DFT results

1. α-quartz silicon dioxide, vanadium diffusing interstitially, path: the lowest for long-range travel along one line, charge +2: r2SCAN (remark: the supercell may bias an open shell's anisotropy; not checked against measurements) activation energy for migration under hydrostatic strain, volume change -1.5% 0.544 eV, activation energy for migration under hydrostatic strain, volume change +1.5% 0.551 eV, migration energy at -2% biaxial strain in the (001) plane 0.490 eV, migration energy at +2% biaxial strain in the (001) plane 0.571 eV, lowest migration barrier over all orientations with uniaxial stress along [100] giving -1% strain 0.542 eV, lowest migration barrier over all orientations with uniaxial stress along [100] giving +1% strain 0.538 eV
2. decomposition of chemisorbed or physisorbed SiICH2CHCH2 to surface-bound SiCH2CHCH2 and I on Co/Si-terminated CoSi(100): rev-vdW-DF2 (remark: not checked against measurements) surface reaction energy ΔE, each adsorbate in its own cell 0.33 eV
3. a shorted capacitor of wurtzite GaN (0001) between O-ended IrO2(101) electrodes, 8 cation planes thick, rutile IrO2 strained to fit the film, single domain: spin-polarized r2SCAN+rVV10 on geometries relaxed without spin (remark: the same calculation in r2SCAN+rVV10 missed its lab check; the electrode is strained by up to 5.6%; an interface reacted; includes any change in the interface's bonding) switching-induced shift of the electron injection barrier (P away from minus toward the electrode) -0.62 eV
4. H2* dissociation into 2 H* on the Hf/N-terminated HfN(100) surface: harmonic transition-state theory on optB88-vdW//rev-vdW-DF2 (remark: the same calculation in rev-vdW-DF2 missed its lab check on barriers; the program warned about an electronic state) log10 of the forward rate constant in s⁻¹ at 200 °C 6.9, log10 of the forward rate constant in s⁻¹ at 300 °C 7.7, log10 of the forward rate constant in s⁻¹ at 400 °C 8.2, log10(k_rev/s⁻¹) at 300 °C, per site at unit coverages 1.8, log10 of the reactive sticking probability at 300 °C -4.8
5. hexagonal lanthanum(III) oxide (#164), niobium-for-lanthanum substitution: r2SCAN (remark: this charge state isn't settled) Bader charge of the Nb atom in charge state +3 2.78 e, Bader charge of the Nb atom in charge state 0 2.03 e
6. [VO(OH)3(H2O)]⁻ anion in water, distorted trigonal bipyramidal, doublet: B3LYP-D4/C-PCM with no outer waters internuclear distance between the most positively charged H and the O bonded to it 0.971 angstrom, zero-point vibrational energy 174.5 kJ/mol, coordination number of vanadium 5
7. (0001) face of 4H-SiC with one hydrogen atom bonded to every surface silicon atom, etch step (*C)3SiH + HCl(g) → (*C)2SiHCl + *CH (HCl breaking the Si-C back bond), 0.98 nm² slab model: HSE06-D3(BJ)//r2SCAN+rVV10 (remark: r2SCAN+rVV10 missed its lab check on barriers; on the hexagonally stacked one of this polytype's two terraces) energy barrier from the adsorbed reactants to the transition state 2.65 eV, relative TS energy (separated reactants = 0) 2.50 eV, reverse barrier height 1.49 eV, largest energy rise from any state to a later one on the reaction profile (overall barrier) 2.65 eV
8. Ga-doped polar orthorhombic Hf0.5Zr0.5O2 (Pca2₁) with Ga on 6.25% of cation sites and charge-compensating vacancies on 1.56% of O sites, (111) film, in-plane biaxial strain +1%, a single quasi-random Hf15Zr15Ga2O63 configuration: r2SCAN+rVV10 density ρ 8.003 g/cm³, effective polar vibrational mode frequency 288 cm-1
9. bare (0001)-oriented cobalt surface, ordered monolayer of the sulfonic acid C8H18O3S (R-SO3H → RSO3* + ½ H2, R = octyl), grafting density 4.76 molecules/nm², 1 per simulation cell: rev-vdW-DF2 (remark: this kind of calculation missed its lab check; such tilts were far too large) angle between the chain axis and the surface normal 35 °
10. scission of SiH2F* into SiH2* and F* on the (011) face of PtSi terminated by Si (axes b < a < c): RPBE//rev-vdW-DF2 E_a from the adsorbed reactant 0.85 eV
11. cobalt monoaluminide (#221), freestanding nanowire (growth direction [110], diameter 0.46 nm), periodic Al3Co3 cell of 6 atoms, current parallel to the wire, at 300 K: PBEsol (remark: not checked against measurements; partly reconstructed from the ideal cut) ballistic conductance for a Fermi level shift of -0.2 eV 1.45 G₀, ballistic conductance for a Fermi level shift of -0.1 eV 1.97 G₀, ballistic conductance for a Fermi level shift of +0.1 eV 2.09 G₀, ballistic conductance for a Fermi level shift of +0.2 eV 2.60 G₀
12. TS of the protolysis Rh(CH2CHCH2)(CO)2(g) + N2H4(g) → Rh(NH2NH)(CO)2(g) + CH3CHCH2(g), singlet reaction channel: ωB97X-D3(BJ) forming H–C bond length 1.28 angstrom, Mayer bond order of the incipient H···C bond 0.65